{"formula": "Ba4LaRu3O12", "sg": "Cm", "xc": "r2SCAN meta-GGA", "hole mass (along b) [m_e]": 11}
{"formula": "Sr3Al2As4", "sg": "C2/c", "xc": "r2SCAN+rVV10", "hole mass (at 3° from the normal to the ab plane) [m_e]": 0.18, "hole mass (along b) [m_e]": 0.80, "hole mass (at 3° from a) [m_e]": 1.1}
{"formula": "CsAl(NH2)4", "sg": "P4/n", "xc": "r2SCAN+rVV10", "hole mass (in the ab plane) [m_e]": 14, "hole mass (along c) [m_e]": 3.4}
{"formula": "rhombohedral Ca3SiO5", "sg": "R3m", "xc": "r2SCAN meta-GGA", "hole mass (in the ab plane) [m_e]": 16, "hole mass (along c) [m_e]": 1.7}